O-covered Pd(111) under a strain of +5% by HSE06 => oxygen adsorption energy (θ = 1/4 ML) -1.54 eV, Φ(1/4 ML) − Φ(clean) 0.68 eV